First-principles data

compound  space group  case  method  computed smallest direct gap [eV]  measured
AlNaTe$_2$  I4/mcm, No. 140  -1.5% (001) biaxial strain  GLLB-SC  2.620  -
NbHf$_2$AlO$_8$  I-4, No. 82  -  DFT-PBEsol  3.276  -
GeSi$_3$  C2/m, No. 12  +0.75% uniaxial strain parallel to [100]  DFT-PBE  0.809  -
defect chalcopyrite HgGa2S4  I-4  +2% uniaxial strain along [001], other dimensions held  SCAN  2.049  unstrained HgGa2S4 (thiogallate, I-4): smallest direct gap 2.84 eV (300 K, optical)